Computed values

We ran one-shot HSE06 on r2SCAN+rVV10 orbitals and geometries on an isolated slab with 5 metal-atom layers built from bulk Fm-3m HfO2 in the (111) orientation (in-plane lattice relaxed, with areas as cut, bare, held to its symmetry) (remark: not checked against measurements; keeps its phase only while its symmetry is held; the k-mesh can miss a band edge) and found that its ionisation energy (mean of both faces) is 8.18 eV, its electron affinity (mean of both faces) is 2.44 eV and its calculated band gap (counting any surface states) is 5.74 eV.
When a free-standing ZrO2 slab (parent phase: monoclinic P21/c, orientation: (-101), cation layers: 16) (clean surface) is calculated with r2SCAN+rVV10 (remark: the same calculation in HSE06 missed its lab check; the k-mesh can miss a band edge), the ionisation energy (from the bulk band edge, mean of both faces) is 6.55 eV.